compound	symmetry	method	B$_0$ [GPa]
LiPo$_2$Y	R-3m, rhombohedral	PET-MAD-S 1.6 (machine-learned potential)	33
ordered LaAl$_{0.5}$Ga$_{0.5}$	Cmcm, orthorhombic	PET-OMAD-S (machine-learned potential)	58
Br$_2$Cl$_4$Rb$_2$Zr	I4/m, tetragonal	GGA-PBEsol	10
Ta5W6Mo	Immm	SevenNet-0 (machine-learned potential)	262